LDA predicts that a tin dopant on a selenium site in zincblende beryllium selenide (#216) (1/27 substitution) (remark: doubtful: the moment doesn't fit the electron count, so bands are partly filled on this k-mesh) has a computed largest spacing between adjacent energy levels near the Fermi level of 0.953 eV and a computed energy separation between the highest filled and lowest empty states of 0.000 eV. In the lab, undoped BeSe (F-43m) shows a band gap of 4.0 eV.

EAM (force field) predicts that the (110) face of Pd2Pt3 (#139) (5.8-Å-thick slab) has a specific surface energy of 2.04 J/m².

MACE-MPA-0+D3(BJ) (machine-learned potential) gives SiTe3Y (#162) an E_f of -0.74 eV/atom.

PBEsol predicts that BeTe3Zn2 (#156) has a V/N of 26.0 Å3/atom.

HSE06+D3(BJ) predicts that neutral interstitial sulfur in S2Sb6Te7 (#2) (30 atoms per supercell) has a computed largest spacing between adjacent energy levels near the Fermi level of 0.394 eV and a computed energy separation between the highest filled and lowest empty states of 0.394 eV.

HISS gives the (11-20) face of Ag2CaS2 (#164) (8.3-Å-thick slab) a computed E_gap of 2.38 eV.

r2SCAN+SOC gives a silicon dopant on an arsenic site (site 1 of 4) in As4GaIn7Sb4 (#6) (1/8 substitution) (remark: doubtful: it includes the strain energy of another functional's geometry) a substitutional energy of 1.23 eV.

r2SCAN+rVV10 gives a niobium dopant on a zirconium site in C5Ti3WZr (#160) (1/4 substitution) a D(E) averaged from about 0.4 eV below to about 0.4 eV above E_F of 0.259 states/eV per atom.

PBE0 gives neutral interstitial sodium in F6IrNaRb (#149) (27 atoms per supercell) a computed largest spacing between adjacent energy levels near the Fermi level of 3.236 eV, a computed energy separation between the highest filled and lowest empty states of 0.338 eV, a total spin moment per cell of 2 μ_B and a largest single-site spin moment (m_max) of 0.423 μ_B.

B1WC predicts that MoO12Y6 (#148) has a computed largest spacing between adjacent energy levels near the Fermi level of 3.803 eV and a computed energy separation between the highest filled and lowest empty states of 3.803 eV.

HSE12 predicts that the (11-20) face of GaMg (#187) (7.9-Å-thick slab) has a WF of 3.07 eV.

HSE06 predicts that the (010) face of Ba2O6SrTa (#12) (12.1-Å-thick slab) has a WF of 5.83 eV.